Calculated properties

At the r2SCAN+rVV10 level, SrAl2Te4 (I4/m) shows a V/N of 34 Å3/atom.

At the r2SCAN+rVV10 level, SrCa2N (R-3m) shows a V/N of 30 Å3/atom.